Simulation summary

* monoclinic CsMgCl3·6H2O (space group #15): G₀W₀@r²SCAN, before the exciton calculated fundamental gap from G0W0 without electron–hole interaction 8.54 eV
* cubic BiNb6Sb(111) surface (space group #210): r2SCAN meta-GGA work function 3.76 eV
* SbSiTe4 (space group C2/m): r²SCAN+rVV10 magnetic moment per atom 0.00 μ_B/atom
* YNi4PSe4 (space group P3m1): r²SCAN+rVV10 calculated energy band gap 0.00 eV
* rhombohedral Al4C2Si (space group #166): r2SCAN meta-GGA volume per atom 14.1 Å³/atom
* V5Os3B12 (space group P-6m2), along: 0 0 1: r2SCAN meta-GGA ideal strength under tension parallel to c 55.0 GPa, tensile strain at maximum stress 24 %
* tetragonal Co2Ge2MoTi (space group #122): r²SCAN+rVV10 volume per atom 14.4 Å³/atom
* monoclinic CrGeY6 (space group #11): r2SCAN meta-GGA density ρ 4.69 g/cm^3, formation energy with respect to competing phases 103 meV/atom, E_coh 4.22 eV atom⁻¹, DOS at the Fermi level 0.77 per eV per atom
* orthorhombic Ba5O13Re2Ti2 (space group #63): HSE06 hybrid DFT volume per atom 13.7 Å³/atom
* Ag2ZnSiS4 (space group I-4): r2SCAN meta-GGA volume per atom 20.8 Å³/atom
* tetragonal Ga2O6Ru (space group #136): r2SCAN meta-GGA (remark: the magnetic order is undecided) maximum local moment m_max 1.08 Bohr magnetons, volume magnetization μ0M 0.25 T, absolute DOS spin polarization at EF 81 %, energy of the lowest non-ferromagnetic order relative to the ferromagnetic state 1 meV per magnetic atom
* tetragonal Al2O4V (space group #91): the RPA on the spins' coupling (on r²SCAN+U's orbitals) RPA energy gain of ferromagnetic over antiparallel alignment -241 meV per magnetic atom